Calculated properties

When Sr2In2O5 (space group Ima2) (on the lattice of Ba2In2O5) is calculated with PBE+D3, the computed smallest valence-to-conduction band gap at the same k-point is 0.727 eV.